Al/Sc-terminated Al3Sc(111) with adsorbed AlH(CH3)2 | rev-vdW-DF2 (remark: some starts fell apart, so it may be short-lived) | Al–H bond length in the adsorbate: 1.98 angstrom
AlH(N(CH3)2)2 adsorbed on Al-terminated Al3Ti(110) | rev-vdW-DF2 | Al–H bond length in the adsorbate: 1.78 angstrom